DFT results

| Crystal | Symmetry | Theory | Shear modulus [GPa] | Young's modulus [GPa] |
|---|---|---|---|---|
| Ti2InN | #194 | DFT (r2SCAN) | 97 | 239 |
| LaPdIn5 | #123 | r2SCAN+rVV10 | 34 | 88 |